rhombohedral Li6Mg5Ni14Cu4Bi16 in R-3m
functional: r2SCAN+rVV10
E_f: -0.11 eV atom⁻¹

gahnite (ZnAl2O4)
functional: HSE
E_f: -2.76 eV atom⁻¹
measured: formation enthalpy -493.6 kcal/mol (gahnite, 298 K)

trigonal Cd(OH)Cl in P-3m1
functional: HSE06+D3
E_f: -1.14 eV atom⁻¹
measured: Cd(OH)Cl (P63mc): formation enthalpy -119 kcal/mol (298 K)

hexagonal BC7 in P6_3/mmc
functional: r2SCAN+D4
E_f: 0.15 eV atom⁻¹